{"formula": "monoclinic ZrO2", "sg": "P21/c", "case": "Al on Zr's site next to Ta on Zr's site, charge -1, spin 1/2, about C1 symmetry, nucleus: Zr with 7 O at 2.06 to 2.34 Å, 3.24 Å from the atom with the most spin", "xc": "HSE06 hybrid DFT", "remark": "not checked against measurements", "quadrupolar coupling constant of ⁹¹Zr [MHz]": 24.1, "electric field gradient asymmetry parameter": 0.57}